Computed values

Si2CN4 (silicon carbodiimide nitride) in No. 41, P in an interstitial position (P_i)
functional: r2SCAN with HSE06 band edges
remark: a lower state may be missing; the carriers may be the host's own; a charge may not be stable; the host's gap may be too narrow
ε(-/2-) − Ev: 4.52 eV
Ec − ε(-/2-): 1.25 eV

Aurivillius-phase strontium bismuth tantalate in No. 36, W at the Sr position (W_Sr)
functional: HSE06
remark: spin-orbit coupling matters here, and is left out; less sure for a partly filled d or f shell; the host's gap is unsure
ε(4+/3+) − Ev: 2.53 eV
Ec − ε(4+/3+): 1.22 eV
ε(3+/2+) − Ev: 3.08 eV
Ec − ε(3+/2+): 0.68 eV
ε(2+/+) − Ev: 3.40 eV
Ec − ε(2+/+): 0.36 eV

rhombohedral molybdenum disulfide, Li in an interstitial position (Li_i)
functional: HSE06 + a hydrogenic model with r2SCAN's band mass
remark: a lower state may be missing; this method missed its lab check
ε(+/0) − Ev: 1.22 eV
Ec − ε(+/0): 0.08 eV

wurtzite AlN in P63mc, Mo on Al's site, net spin 2 μB at charge +1 and 1 μB at charge 0
functional: HSE06
remark: the spin is unsure
ε(+/0) − Ev: 3.75 eV
Ec − ε(+/0): 1.85 eV

MgZn3Se4 in P-43m, Sc on Zn's site, an ordered alloy
functional: DD-RSH-CAM
remark: less sure for a partly filled d or f shell; this method missed its lab check
ε(+/0) − Ev: 3.07 eV
Ec − ε(+/0): 0.30 eV

zinc-blende indium phosphide in No. 216, Bi at the In position (Bi_In), M_tot = 1 μ_B at q = +1, M_tot = 0 μ_B at q = 0
functional: HSE06
ε(+/0) − Ev: 0.75 eV
Ec − ε(+/0): 0.60 eV

theta-alumina, N-Si pair (N_O–Si_Al), most stable configuration of each charge state
functional: HSE06
remark: its two charges lie on unlike sites or axes; not checked against measurements
ε(+/0) − Ev: 1.66 eV
pressure derivative of the (+1/0) level position above the valence-band maximum: -6 meV/GPa
pressure coefficient of EC − ε(+1/0): 51 meV/GPa

Al8As7Sb in No. 216, Cr at the Al position (Cr_Al), ordered alloy, 16e site, first shell of 3 As and 1 Sb atoms, mean neighbour distance 2.49 Å
functional: HSE06
remark: less sure for a partly filled d or f shell; this method missed its lab check
ε(+/0) − Ev: 0.17 eV
Ec − ε(+/0): 1.49 eV
ε(0/-) − Ev: 0.93 eV
Ec − ε(0/-): 0.73 eV

monoclinic zirconia in No. 14, Ir at the Zr position (Ir_Zr), M_tot = 1 μ_B at q = -2, M_tot = 0 μ_B at q = -3
functional: r2SCAN
remark: one charge is never the lowest (negative U); this method missed its lab check
ε(2-/3-) − Ev: 3.12 eV
Ec − ε(2-/3-): 1.03 eV

2H-MoSe2 in P63/mmc, Mn on Mo's site
functional: HSE06
remark: less sure for a partly filled d or f shell; this method missed its lab check
ε(+/0) − Ev: 0.31 eV
Ec − ε(+/0): 1.11 eV
ε(0/-) − Ev: 0.79 eV
Ec − ε(0/-): 0.63 eV

MgO2Zn in No. 26, P at the O position (P_O), chemically ordered alloy, host site 2a with 2 Mg/2 Zn coordination, d_avg = 1.98 Å
functional: DD-RSH-CAM
remark: the host's gap may be too wide; this method missed its lab check
ε(5+/3+) − Ev: 3.24 eV
Ec − ε(5+/3+): 2.49 eV
ε(3+/+) − Ev: 3.24 eV
Ec − ε(3+/+): 2.49 eV
ε(+/0) − Ev: 3.40 eV
Ec − ε(+/0): 2.34 eV

diamond-cubic germanium in No. 227, P-P pair (P_Ge–P_Ge), M_tot = 0 μ_B at q = +2, M_tot = 1 μ_B at q = +1
functional: r2SCAN
remark: the pair isn't bound at some charges; one charge would lose its carrier to a band; this method missed its lab check
ε(2+/+) − Ev: -0.01 eV
Ec − ε(2+/+): 0.45 eV

stibnite Sb2S3 in Pnma, Ge on S's site, on the 4c site with 3 Sb neighbours at a mean 2.75 Å
functional: HSE06
ε(4+/2+) − Ev: 0.71 eV
Ec − ε(4+/2+): 1.13 eV
ε(2+/0) − Ev: 0.99 eV
Ec − ε(2+/0): 0.85 eV
ε(0/2-) − Ev: 1.27 eV
Ec − ε(0/2-): 0.57 eV

Si2N2O in Cmc21, Al on Si's site next to a vacancy of N, in its lowest form at each charge
functional: HSE06
remark: not checked against measurements
ε(0/-) − Ev: 4.16 eV
pressure derivative of the (0/-1) level position above the valence-band maximum: 35 meV/GPa
pressure coefficient of EC − ε(0/-1): 23 meV/GPa

cubic calcium fluoride, Pt in an interstitial position (Pt_i)
functional: DD-RSH-CAM
remark: a lower state may be missing; the guest may have taken a host atom's site; spin-orbit coupling matters here, and is left out; less sure for a partly filled d or f shell; the host's gap may be too wide; this method missed its lab check
ε(3+/2+) − Ev: 5.10 eV
Ec − ε(3+/2+): 8.24 eV

diamond cubic silicon, N-C pair (N_Si–C_i), M_tot = 0 μ_B at q = +1, M_tot = 1 μ_B at q = 0
functional: HISS
remark: this method missed its lab check
ε(+/0) − Ev: 0.63 eV
Ec − ε(+/0): 0.80 eV

Au adatom on freestanding 1L-WSe2 (2H, biaxial strain ε = +4%)
functional: dielectric-dependent range-separated hybrid r2SCAN
remark: such values missed their lab check
ε(+/0) − Ev: 0.50 eV
Ec − ε(+/0): 1.45 eV
absolute (+1/0) transition level (vacuum level = 0): -5.35 eV

monoclinic hafnium oxide, Si-W pair (Si_Hf–W_Hf), total spin moment of 1 μB in the -1 charge state and 2 μB in the -2 charge state, with a metastable structure in the -2 charge state
functional: HISS
remark: may be a broken-symmetry spin state; this method missed its lab check
ε(-/2-) − Ev: 5.84 eV
Ec − ε(-/2-): 0.74 eV

magnesium aluminate spinel, Ti in an interstitial position (Ti_i)
functional: G0W0@r2SCAN + r2SCAN relaxation energies
remark: a lower state may be missing; less sure for a partly filled d or f shell; an unsure finite-size correction; the host's gap may be too narrow; not converged with the cell's size; not checked against measurements
ε(4+/3+) − Ev: 3.07 eV

WO3 in P21/c, interstitial Fe
functional: DD-RSH-CAM
remark: a lower state may be missing; a less sure level; less sure for a partly filled d or f shell; an unsure finite-size correction; a charge may not be stable; this method missed its lab check
ε(6+/3+) − Ev: 1.15 eV
Ec − ε(6+/3+): 2.71 eV

AlAs8Ga7 in No. 216, W in an interstitial position (W_i), ordered alloy
functional: DD-RSH-CAM
remark: a lower state may be missing; spin-orbit coupling matters here, and is left out; less sure for a partly filled d or f shell; this method missed its lab check
ε(2+/+) − Ev: 0.47 eV
Ec − ε(2+/+): 1.23 eV
ε(+/0) − Ev: 0.94 eV
Ec − ε(+/0): 0.77 eV

single Sc impurity in porous organosilicate glass (SiCOH) with methyl groups numbering two-thirds of the Si atoms, ensemble mean over amorphous models, lowest-energy site in each
functional: HSE06 on r2SCAN geometries
remark: not checked against measurements; the glass is a bond-switching model
ε(2+/+) − Ev: 2.43 eV
ε(+/0) − Ev: 5.47 eV

hexagonal lanthanum oxide, Fe at the La position (Fe_La), M_tot = 5 μ_B at q = +4, M_tot = 4 μ_B at q = +3
functional: DD-r2SCAN
remark: the same atoms are lower as another defect; may be a broken-symmetry spin state; the host itself traps this carrier about as well
ε(4+/3+) − Ev: 0.47 eV
Ec − ε(4+/3+): 5.56 eV

Ge4SSe3 in No. 2, P in an interstitial position (P_i), ordered alloy
functional: HSE06
remark: a lower state may be missing; a charge may not be stable; this method missed its lab check
ε(3+/+) − Ev: 0.16 eV
Ec − ε(3+/+): 1.30 eV

tetragonal germanium dioxide, N at the O position (N_O), M_tot = 1 μ_B at q = 0, M_tot = 0 μ_B at q = -1
functional: DD-r2SCAN
ε(0/-) − Ev: 2.99 eV
Ec − ε(0/-): 2.01 eV

HfZrO4 in Pc, N on O's site next to Sc on Hf's site, an ordered alloy, in its lowest form at each charge
functional: HSE06
remark: its two charges lie on unlike sites or axes; not checked against measurements
ε(2+/+) − Ev: 2.02 eV
pressure derivative of the (+2/+1) level position above the valence-band maximum: 4 meV/GPa
pressure coefficient of EC − ε(+2/+1): 7 meV/GPa

2H-molybdenum ditelluride, B at the Mo position (B_Mo)
functional: r2SCAN+rVV10 with HSE06 band edges
remark: a charge may not be stable; this method missed its lab check
ε(+/0) − Ev: 0.10 eV
Ec − ε(+/0): 1.09 eV

AlInP2 in No. 115, Sb at the Al position (Sb_Al)
functional: r2SCAN with HSE06 band edges
ε(2+/+) − Ev: 0.86 eV
Ec − ε(2+/+): 1.40 eV
ε(+/0) − Ev: 1.27 eV
Ec − ε(+/0): 0.99 eV
ε(0/-) − Ev: 2.10 eV
Ec − ε(0/-): 0.16 eV

Al3InP4 in No. 215, Au in an interstitial position (Au_i), ordered alloy
functional: r2SCAN with HSE06 band edges
remark: a lower state may be missing; spin-orbit coupling matters here, and is left out; less sure for a partly filled d or f shell; the host's gap may be too narrow
ε(+/0) − Ev: 1.78 eV
Ec − ε(+/0): 0.62 eV
ε(0/-) − Ev: 2.16 eV
Ec − ε(0/-): 0.24 eV

tetragonal lead titanate, Pt at the Pb position (Pt_Pb)
functional: r2SCAN with HSE06 band edges
remark: spin-orbit coupling matters here, and is left out; less sure for a partly filled d or f shell; a charge may not be stable; the host's gap is unsure
ε(2+/+) − Ev: 0.17 eV
Ec − ε(2+/+): 2.89 eV
ε(+/0) − Ev: 0.27 eV
Ec − ε(+/0): 2.79 eV

wurtzite indium nitride, Pt at the In position (Pt_In)
functional: HSE06
remark: an unsure finite-size correction; spin-orbit coupling matters here, and is left out; less sure for a partly filled d or f shell; a lower state may be missing; this method missed its lab check
ε(2+/+) − Ev: 0.50 eV
Ec − ε(2+/+): 0.18 eV

BN in F-43m, Be on B's site next to Be on B's site, in its lowest form at each charge
functional: r2SCAN
remark: the pair may not be bound; not checked against measurements
ε(-/2-) − Ev: 0.98 eV
pressure derivative of the (-1/-2) level position above the valence-band maximum: 3 meV/GPa
pressure coefficient of EC − ε(-1/-2): 1 meV/GPa